Computed values

isolated Zr adatom on Ir(100); r2SCAN+rVV10 (remark: this method missed its lab check on metal adatoms); adatom adsorption energy E_ads (gas-phase atom as zero, negative if bound) -8.715 eV